First-principles data

Task: estimate the r2SCAN+U result for SrMn2(PO4)2 [R-3].
Answer: root-mean-square displacement of oxygen along the c axis at 298 K 0.102 Å and r.m.s. amplitude of thermal vibration of O transverse to the c-axis at T = 298 K 0.093 Å

Q: What does r2SCAN give for Pr2Be2GeO7 [P-421m]?
A: The root-mean-square displacement of praseodymium along the c axis at 298 K is 0.067 Å, the r.m.s. amplitude of thermal vibration of Pr transverse to the c-axis at T = 298 K is 0.060 Å, the root-mean-square displacement of beryllium along the c axis at 298 K is 0.069 Å, the r.m.s. amplitude of thermal vibration of Be transverse to the c-axis at T = 298 K is 0.075 Å, the root-mean-square displacement of germanium along the c axis at 298 K is 0.059 Å and the r.m.s. amplitude of thermal vibration of Ge transverse to the c-axis at T = 298 K is 0.055 Å.

Task: estimate the r2SCAN result for manganese thiochromite (MnCr2S4) [C2/m].
Answer: rms displacement u_rms of S along [100] at T = 298 K 0.081 Å, b-axis RMS displacement of S at 298 K 0.078 Å and root-mean-square displacement of sulfur along the c axis at 298 K 0.077 Å

Q: What does r2SCAN+U give for MnAl2TiO6 [R3]?
A: The root-mean-square displacement of oxygen along the c axis at 298 K is 0.069 Å and the r.m.s. amplitude of thermal vibration of O transverse to the c-axis at T = 298 K is 0.065 Å.

Task: estimate the r2SCAN+U result for Ba3Mn2V4O14F2 [C2/m].
Answer: rms displacement u_rms of V along [100] at T = 298 K 0.086 Å, b-axis RMS displacement of V at 298 K 0.083 Å, root-mean-square displacement of vanadium along the c axis at 298 K 0.084 Å, rms displacement u_rms of O along [100] at T = 298 K 0.111 Å, b-axis RMS displacement of O at 298 K 0.115 Å and root-mean-square displacement of oxygen along the c axis at 298 K 0.106 Å

Q: What does r2SCAN+U give for BaCaVO(PO4)2 [P21/c]?
A: The rms displacement u_rms of Ba along [100] at T = 298 K is 0.100 Å, the b-axis RMS displacement of Ba at 298 K is 0.089 Å, the root-mean-square displacement of barium along the c axis at 298 K is 0.100 Å, the rms displacement u_rms of Ca along [100] at T = 298 K is 0.087 Å, the b-axis RMS displacement of Ca at 298 K is 0.081 Å and the root-mean-square displacement of calcium along the c axis at 298 K is 0.089 Å.

Task: estimate the r2SCAN result for LiBaB3S6 [Cc].
Answer: rms displacement u_rms of B along [100] at T = 298 K 0.120 Å, b-axis RMS displacement of B at 298 K 0.119 Å, root-mean-square displacement of boron along the c axis at 298 K 0.161 Å, rms displacement u_rms of S along [100] at T = 298 K 0.124 Å, b-axis RMS displacement of S at 298 K 0.120 Å and root-mean-square displacement of sulfur along the c axis at 298 K 0.212 Å

Q: What does r2SCAN+rVV10 give for K3VS4 [Pnma]?
A: The rms displacement u_rms of S along [100] at T = 298 K is 0.138 Å, the b-axis RMS displacement of S at 298 K is 0.161 Å and the root-mean-square displacement of sulfur along the c axis at 298 K is 0.149 Å.

Q: What does r2SCAN give for SrPdTeO6 [P312]?
A: The root-mean-square displacement of strontium along the c axis at 298 K is 0.074 Å, the r.m.s. amplitude of thermal vibration of Sr transverse to the c-axis at T = 298 K is 0.090 Å, the root-mean-square displacement of palladium along the c axis at 298 K is 0.074 Å, the r.m.s. amplitude of thermal vibration of Pd transverse to the c-axis at T = 298 K is 0.059 Å, the root-mean-square displacement of tellurium along the c axis at 298 K is 0.074 Å and the r.m.s. amplitude of thermal vibration of Te transverse to the c-axis at T = 298 K is 0.059 Å.

Task: estimate the r2SCAN result for BaGeV2O8 [P-3].
Answer: root-mean-square displacement of barium along the c axis at 298 K 0.085 Å, r.m.s. amplitude of thermal vibration of Ba transverse to the c-axis at T = 298 K 0.123 Å, root-mean-square displacement of germanium along the c axis at 298 K 0.082 Å, r.m.s. amplitude of thermal vibration of Ge transverse to the c-axis at T = 298 K 0.072 Å, root-mean-square displacement of vanadium along the c axis at 298 K 0.080 Å and r.m.s. amplitude of thermal vibration of V transverse to the c-axis at T = 298 K 0.075 Å

Q: What does r2SCAN give for AgZnInF6 [P-31c]?
A: The root-mean-square displacement of silver along the c axis at 298 K is 0.128 Å, the r.m.s. amplitude of thermal vibration of Ag transverse to the c-axis at T = 298 K is 0.138 Å, the root-mean-square displacement of zinc along the c axis at 298 K is 0.152 Å, the r.m.s. amplitude of thermal vibration of Zn transverse to the c-axis at T = 298 K is 0.111 Å, the root-mean-square displacement of indium along the c axis at 298 K is 0.147 Å and the r.m.s. amplitude of thermal vibration of In transverse to the c-axis at T = 298 K is 0.107 Å.

Q: What does r2SCAN give for Ti2Nb2C3 [C2/m]?
A: The rms displacement u_rms of Ti along [100] at T = 298 K is 0.052 Å, the b-axis RMS displacement of Ti at 298 K is 0.054 Å, the root-mean-square displacement of titanium along the c axis at 298 K is 0.052 Å, the rms displacement u_rms of Nb along [100] at T = 298 K is 0.053 Å, the b-axis RMS displacement of Nb at 298 K is 0.051 Å and the root-mean-square displacement of niobium along the c axis at 298 K is 0.050 Å.

Task: estimate the r2SCAN result for dirubidium selenate (Rb2SeO4) [Pnma].
Answer: rms displacement u_rms of O along [100] at T = 298 K 0.171 Å, b-axis RMS displacement of O at 298 K 0.182 Å and root-mean-square displacement of oxygen along the c axis at 298 K 0.178 Å

Task: estimate the r2SCAN result for RbCrUO6(OH)·H2O [P21/c].
Answer: rms displacement u_rms of H along [100] at T = 298 K 0.228 Å, b-axis RMS displacement of H at 298 K 0.191 Å and root-mean-square displacement of hydrogen along the c axis at 298 K 0.232 Å

Q: What does r2SCAN+U give for CoSO4 [Pnma]?
A: The rms displacement u_rms of Co along [100] at T = 298 K is 0.090 Å, the b-axis RMS displacement of Co at 298 K is 0.079 Å, the root-mean-square displacement of cobalt along the c axis at 298 K is 0.096 Å, the rms displacement u_rms of S along [100] at T = 298 K is 0.067 Å, the b-axis RMS displacement of S at 298 K is 0.076 Å and the root-mean-square displacement of sulfur along the c axis at 298 K is 0.070 Å.

Task: estimate the r2SCAN+U result for La2MgMnO6 [R-3].
Answer: root-mean-square displacement of oxygen along the c axis at 298 K 0.100 Å and r.m.s. amplitude of thermal vibration of O transverse to the c-axis at T = 298 K 0.088 Å

Q: What does r2SCAN give for CuGeAsSe [R3m]?
A: The root-mean-square displacement of copper along the c axis at 298 K is 0.111 Å, the r.m.s. amplitude of thermal vibration of Cu transverse to the c-axis at T = 298 K is 0.122 Å, the root-mean-square displacement of germanium along the c axis at 298 K is 0.092 Å, the r.m.s. amplitude of thermal vibration of Ge transverse to the c-axis at T = 298 K is 0.091 Å, the root-mean-square displacement of arsenic along the c axis at 298 K is 0.089 Å and the r.m.s. amplitude of thermal vibration of As transverse to the c-axis at T = 298 K is 0.091 Å.

Task: estimate the r2SCAN+rVV10 result for Mg(BF4)2 [C2/m].
Answer: rms displacement u_rms of Mg along [100] at T = 298 K 0.090 Å, b-axis RMS displacement of Mg at 298 K 0.089 Å, root-mean-square displacement of magnesium along the c axis at 298 K 0.125 Å, rms displacement u_rms of B along [100] at T = 298 K 0.098 Å, b-axis RMS displacement of B at 298 K 0.106 Å and root-mean-square displacement of boron along the c axis at 298 K 0.115 Å

Task: estimate the r2SCAN result for ErBi2O4I [P4/mmm].
Answer: root-mean-square displacement of iodine along the c axis at 298 K 0.132 Å and r.m.s. amplitude of thermal vibration of I transverse to the c-axis at T = 298 K 0.105 Å

Q: What does r2SCAN+U give for beta-manganese(II) tetraborate?
A: The rms displacement u_rms of O along [100] at T = 298 K is 0.062 Å, the b-axis RMS displacement of O at 298 K is 0.061 Å and the root-mean-square displacement of oxygen along the c axis at 298 K is 0.060 Å.

Task: estimate the r2SCAN+U result for Sr3Fe3TaSi2O14 [P321].
Answer: root-mean-square displacement of silicon along the c axis at 298 K 0.078 Å, r.m.s. amplitude of thermal vibration of Si transverse to the c-axis at T = 298 K 0.084 Å, root-mean-square displacement of oxygen along the c axis at 298 K 0.103 Å and r.m.s. amplitude of thermal vibration of O transverse to the c-axis at T = 298 K 0.114 Å

Q: What does r2SCAN+rVV10 give for MgHgZn2Se4 [I-42m]?
A: The root-mean-square displacement of selenium along the c axis at 298 K is 0.109 Å and the r.m.s. amplitude of thermal vibration of Se transverse to the c-axis at T = 298 K is 0.112 Å.

Q: What does r2SCAN+U give for CuFeAlO4 [P21]?
A: The rms displacement u_rms of Cu along [100] at T = 298 K is 0.067 Å, the b-axis RMS displacement of Cu at 298 K is 0.079 Å, the root-mean-square displacement of copper along the c axis at 298 K is 0.068 Å, the rms displacement u_rms of Fe along [100] at T = 298 K is 0.063 Å, the b-axis RMS displacement of Fe at 298 K is 0.071 Å and the root-mean-square displacement of iron along the c axis at 298 K is 0.066 Å.

Task: estimate the r2SCAN+rVV10 result for Mg2Ga2S5 [P-3m1].
Answer: root-mean-square displacement of magnesium along the c axis at 298 K 0.107 Å, r.m.s. amplitude of thermal vibration of Mg transverse to the c-axis at T = 298 K 0.103 Å, root-mean-square displacement of gallium along the c axis at 298 K 0.099 Å, r.m.s. amplitude of thermal vibration of Ga transverse to the c-axis at T = 298 K 0.093 Å, root-mean-square displacement of sulfur along the c axis at 298 K 0.096 Å and r.m.s. amplitude of thermal vibration of S transverse to the c-axis at T = 298 K 0.095 Å

Q: What does r2SCAN give for diaspore (AlO(OH)) [Pnma]?
A: The rms displacement u_rms of H along [100] at T = 298 K is 0.134 Å, the b-axis RMS displacement of H at 298 K is 0.135 Å and the root-mean-square displacement of hydrogen along the c axis at 298 K is 0.096 Å.

Q: What does r2SCAN give for CaPdIn2 [Cmcm]?
A: The rms displacement u_rms of In along [100] at T = 298 K is 0.097 Å, the b-axis RMS displacement of In at 298 K is 0.106 Å and the root-mean-square displacement of indium along the c axis at 298 K is 0.090 Å.

Task: estimate the r2SCAN result for BiScS3 [R3c].
Answer: root-mean-square displacement of bismuth along the c axis at 298 K 0.108 Å, r.m.s. amplitude of thermal vibration of Bi transverse to the c-axis at T = 298 K 0.112 Å, root-mean-square displacement of scandium along the c axis at 298 K 0.099 Å, r.m.s. amplitude of thermal vibration of Sc transverse to the c-axis at T = 298 K 0.095 Å, root-mean-square displacement of sulfur along the c axis at 298 K 0.110 Å and r.m.s. amplitude of thermal vibration of S transverse to the c-axis at T = 298 K 0.101 Å

Q: What does r2SCAN give for CuFe2Rh3S8 [R3m]?
A: The root-mean-square displacement of copper along the c axis at 298 K is 0.094 Å, the r.m.s. amplitude of thermal vibration of Cu transverse to the c-axis at T = 298 K is 0.092 Å, the root-mean-square displacement of iron along the c axis at 298 K is 0.086 Å, the r.m.s. amplitude of thermal vibration of Fe transverse to the c-axis at T = 298 K is 0.089 Å, the root-mean-square displacement of rhodium along the c axis at 298 K is 0.070 Å and the r.m.s. amplitude of thermal vibration of Rh transverse to the c-axis at T = 298 K is 0.065 Å.

Q: What does r2SCAN give for parakeldyshite (Na2ZrSi2O7)?
A: The rms displacement u_rms of Na along [100] at T = 298 K is 0.138 Å, the b-axis RMS displacement of Na at 298 K is 0.140 Å, the root-mean-square displacement of sodium along the c axis at 298 K is 0.131 Å, the rms displacement u_rms of Zr along [100] at T = 298 K is 0.064 Å, the b-axis RMS displacement of Zr at 298 K is 0.067 Å and the root-mean-square displacement of zirconium along the c axis at 298 K is 0.068 Å.

Q: What does r2SCAN+rVV10 give for Na2PbI4 [Cmmm]?
A: The rms displacement u_rms of I along [100] at T = 298 K is 0.153 Å, the b-axis RMS displacement of I at 298 K is 0.161 Å and the root-mean-square displacement of iodine along the c axis at 298 K is 0.153 Å.

Q: What does r2SCAN give for Sr6Y2Al4O15 [C2]?
A: The rms displacement u_rms of Al along [100] at T = 298 K is 0.069 Å, the b-axis RMS displacement of Al at 298 K is 0.066 Å, the root-mean-square displacement of aluminum along the c axis at 298 K is 0.064 Å, the rms displacement u_rms of O along [100] at T = 298 K is 0.103 Å, the b-axis RMS displacement of O at 298 K is 0.109 Å and the root-mean-square displacement of oxygen along the c axis at 298 K is 0.102 Å.

Q: What does r2SCAN+U give for ZnFeF5·2H2O [Imma]?
A: The rms displacement u_rms of O along [100] at T = 298 K is 0.123 Å, the b-axis RMS displacement of O at 298 K is 0.218 Å, the root-mean-square displacement of oxygen along the c axis at 298 K is 0.113 Å, the rms displacement u_rms of H along [100] at T = 298 K is 0.161 Å, the b-axis RMS displacement of H at 298 K is 0.226 Å and the root-mean-square displacement of hydrogen along the c axis at 298 K is 0.179 Å.